First-principles data

At the GGA-PBE level, an In2B(001) slab (space group Pnnm, No. 58) (5.7 Å thin film) shows a mean nearest-neighbour distance of 2.301 Å, a z_max − z_min of the slab's atomic positions of 3.868 Å and a closest atom–atom distance of 2.230 Å.
According to r²SCAN, H_i× in M'-YTaO4 (24 atoms per supercell) has a net spin magnetic moment per cell of 1 μB and a largest atomic spin magnetic moment of 0.483 μB.
According to B3LYP, As_Se in Cd2SeTe (space group P-4m2, No. 115) (1/8 substitution) has a computed energy gap between occupied and unoccupied states of 0.580 eV, a net spin magnetic moment per cell of 1 μB and a largest atomic spin magnetic moment of 0.195 μB.
At the PBE+D3(BJ) level, a nanosheet of Hf4SeS3Te4 (space group P3m1, No. 156) (layer count 1) shows a density of states N(E) averaged over approximately E_F ± 0.2 eV of 0.181 states/eV per atom.
According to r²SCAN, a Hf2Al3(100) slab (space group Fdd2, No. 43) (4.7 Å thin film) has a computed band gap of 0.0 eV.
According to DFT-LDA, a (001)-oriented film of Sr2MnO4 (≈12-Å-thick layer) (remark: not the ground state) has an electron work function of 3.5 eV.
According to LAK, the (010) surface of GeSi2N4 (space group P21/m) (7.4 Å film) has an EA of 4.6 eV.
According to r²SCAN, a BaCd2P2(11-20) slab (space group P-3m1, No. 164) (6.7 Å thin film) has an EA of 3.1 eV.
At the PBE+D3(BJ) level, a sheet of In2AlGa3Se4S2 (remark: doubtful: it includes the strain energy of another functional's geometry) shows an enthalpy of mixing from the two-dimensional end members InGa2Se2S and InAl2Se2S of the same structure type of -5.586 meV per atom.
At the GGA-PBEsol level, a nanosheet of SnPt3S2Se6 (remark: doubtful) shows an E_vac − E_VBM of 5.7 eV.
According to PW91, a vanadium substitutional on molybdenum in MoRu3 (space group P6_3/mmc, No. 194) (doped with 16.7% vanadium) has a density of states N(E) averaged over approximately E_F ± 0.4 eV of 1.042 states/eV per atom.
According to GGA-PBE, Hf_Y in YSeH (space group P-6m2, No. 187) (at a (0001) biaxial strain of +0.5% (ordered structure's axes), site fraction 1/8) has an a-axis length of 3.863 Å, a c-axis length of 3.860 Å, an average nearest-neighbor distance at the 3-coordinate dopant site of 2.018 Å and a relative change in mean atomic volume of -1.261 %.
At the PET-OMat-S (machine-learned potential) level, orthorhombic Ca2Ge shows a heat of formation of -0.6 eV per atom.
According to GGA-PBEsol, a W2CSi(11-20) slab (space group P-6m2, No. 187) (8.9 Å thin film) has a mean nearest-neighbour distance of 2.206 Å, a z_max − z_min of the slab's atomic positions of 7.655 Å and a closest atom–atom distance of 1.993 Å.
According to HSE, V_W× (next to 5 S and 1 Se) in a sheet of W3S5Se (27 atoms per supercell) (remark: doubtful) has an E_vac − E_VBM of 5.6 eV.
According to r²SCAN, GaAl2H9 (space group P-3m1) has a computed band gap of 0.0 eV.